At the PBEsol level, grain-boundary Zr in fcc Cu (Σ27 symmetric tilt, (115) plane, [1-10] axis) (A = 1.00 nm² per solute) (remark: the same calculation in r2SCAN missed its lab check) shows a segregation energy from a substitutional site in bulk Cu (negative if bound) (most stable site) of -0.91 eV.